Computed values

With HSE06 ΔSCF on r²SCAN+rVV10 geometries, we obtain for a surface Cl atom (bonded to Hf of the adsorbate; 2.7 Å above the adsorbate-free surface's top heavy atom) beside reacted HfBr4 (split into Br3ClHf (with Cl from the slab, with no bond to the surface) and Br (on Si)) on Si(100)-(2×1), with one Cl on each dimer atom (coverage 0.85 per nm²) (remark: its lab check passed, but had no case like this; other products may be lower) a Cl 2p3/2 binding energy (referenced to the vacuum level of the adsorbate-free surface, calibrated to one measured line) of 204.81 eV.